## K3RbSeTe [R3m]
PBEsol results
static dielectric constant: 6.2

## RbAuICl [Cm], on the lattice of KAuICl
r2SCAN results
static dielectric constant: 3.5

## TiGeO4 [I-4m2], -3.6% biaxial strain in the (110) plane
PBEsol results
static dielectric constant: 17.5

## rubidium lead zinc fluoride Rb2PbZnF6 [Fm-3m], at 5 GPa
PBEsol results
static dielectric constant: 13.7